DFT results

[LAK on r2SCAN geometries] amorphous InGaZnO4 quenched at 270 K/ps, In atom (bonded to 5 O at 2.04 to 2.34 Å), quenched sample no. 5, free of defects (remark: such values missed their lab check, which had only other elements; a learned potential made the glass; the sign means little, as η is near 1): C_Q(¹¹⁵In) = -289 MHz